First-principles data

With r²SCAN, we obtain for Ce5Ni3Sr (P21/m) a formation energy of -0.18 eV/atom.
With HSE, we obtain for Cl10K4ORe2 (I4/mmm) a calculated band gap of 2.63 eV.